Simulation summary

SevenNet-l3i5 (machine-learned potential) gives a (1 0 0) slab of tetragonal GaAl2N3 (I-4m2) (t_film = 7.8 Å) an E_surf of 2.06 J m⁻².
HSE06 gives a (1 0 0) slab of monoclinic Sc5GeSe5 (C2/m) (t_film = 17.1 Å) (remark: doubtful: it includes the strain energy of another functional's geometry) an E_surf of 1.30 J m⁻².
PBEsol gives a (1 1 0) slab of tetragonal NiAl5 (P4/mmm) (t_film = 3.9 Å) an E_surf of 1.36 J m⁻².
HSE06 gives a (1 0 0) slab of orthorhombic ordered Cd0.4Zn0.6S0.8Se0.2 (Imm2) (t_film = 3.9 Å) an E_surf of 0.31 J m⁻².
HSE06 gives a (1 0 0) slab of tetragonal NaCd2InS4 (I-42m) (t_film = 15.1 Å) an E_surf of 0.56 J m⁻².
MACE-MPA-0 (machine-learned potential) predicts that a (1 1 0) slab of tetragonal TaPt (P4/nmm) (t_film = 9.4 Å) has an E_surf of 1.80 J m⁻².
r²SCAN gives a (10-10) slab of hexagonal YAgSn (P6_3mc) (t_film = 16.2 Å) an E_surf of 1.37 J m⁻².
r²SCAN predicts that a (0001) slab of rhombohedral Mn3C2 (R-3c) (t_film = 8.8 Å) has an E_surf of 2.26 J m⁻².